DFT results

Compound, Symmetry, System, Theory, Remark, Net p spin on the atom (in its PAW sphere) [electrons]
anatase TiO2, I41/amd, "Co on Ti's site, charge +2, spin 3/2, about C1 symmetry, nucleus: O with 1 Co at 1.76 Å and 2 Ti at 2.02 to 2.08 Å, 1.76 Å from the atom with the most spin", DFT-HSE06, "a lower, rearranged state exists", 0.181